Q: What does transition-state theory on ωB97M-V//r²SCAN+rVV10 give for the reaction C2H5S2* + H* → ethanedithiol at a full inhibitor layer of 1,2-ethanedithiol (bound by ethanedithiol + NH2* → C2H5S2* + NH3; 3.4 per nm²) on amorphous Si3N4 surface with 4.3 NH2 nm⁻² and 4.3 NH nm⁻² (1.16 nm² cell) (remark: r2SCAN+rVV10 missed its lab check on layers' densities and losses; a lower path may exist; its edge-sharing tetrahedra may be unusually reactive; one patch of a glass that a learned potential made; the products lie above the transition state; the reference surface relaxed to a lower form; the slab has a lower form; with estimated vibrations)?
A: The log10(k_f/s⁻¹) at 250 °C is -11.2.

Q: What does transition-state theory on optB88-vdW//r²SCAN+rVV10 give for the reaction C4H10O3P* → C4H9* + HO3P* at a full inhibitor layer of butylphosphonic acid (bound by BuPO3H2 → PC4H10O3* + ½ H2; 5.9 per nm²) on bare (110) face of molybdenum (1.54 nm² cell) (remark: r2SCAN+rVV10 missed its lab check on layers' densities and losses; a lower path may exist; a structure isn't fully relaxed; other bonds change too; with estimated vibrations)?
A: The log10(k_f/s⁻¹) at 250 °C is -35.7.

Q: What does transition-state theory on optB88-vdW//r²SCAN+rVV10 give for the reaction C4H7O2* + H* → C3H8 + CO2* at a full inhibitor layer of butanoic acid (bound by nPrCOOH + OH* → C4H7O2* + H2O; 5.0 per nm²) on amorphous HfO2 surface with an OH density of 6.7 nm⁻² (1.19 nm² cell) (remark: r2SCAN+rVV10 missed its lab check on layers' densities and losses; one patch of a glass that a learned potential made; with estimated vibrations)?
A: The log10(k_f/s⁻¹) at 250 °C is -14.3.

Q: What does transition-state theory on optB88-vdW//r²SCAN+rVV10 give for the reaction C4H11O2Si* + H* → C4H10 + H2O2Si* at a full inhibitor layer of butyltrihydroxysilane (bound by Si(nBu)(OH)3 + H* → SiC4H11O2* + H2O; 2.8 per nm²) on amorphous SiO2 with 4.1 OH per nm² (1.45 nm² cell) (remark: r2SCAN+rVV10 missed its lab check on layers' densities and losses; a higher saddle may lie on the way; one patch of a glass that a learned potential made; the slab has a lower form; with estimated vibrations)?
A: The log10(k_f/s⁻¹) at 250 °C is -11.7.